Calculated properties

Mo(110) surface with a 1/2 ML (2×1) oxygen overlayer in threefold sites, Ta atom (in Cl4Ta; bonded to 4 Cl, and to 2 O of the surface) of reacted TaCl5 (split into Cl4Ta (on Mo and O) and Cl (on Mo)), adsorbate coverage of 0.89 per nm² by PBEsol ΔSCF on r²SCAN+rVV10 geometries (remark: not checked against measurements; other products may be lower; less sure for a transition metal in a compound) -> Ta 4f7/2 chemical shift from tantalum bonded to 5 Cl in the free TaCl5 molecule, vacuum-referenced by adding the adsorbate-free surface's work function -3.25 eV
α-quartz SiO2(0001) with a geminal silanol density of 9.7 nm⁻², Ta atom (bonded to 5 Cl, and to O of the surface) of intact adsorbed TaCl5, adsorbate coverage of 0.70 per nm² by HSE06 ΔSCF on r²SCAN+rVV10 geometries (remark: not checked against measurements; less sure for a transition metal in a compound) -> Ta 4f7/2 binding energy shift relative to Ta bonded to 5 Cl in gas-phase TaCl5 -0.76 eV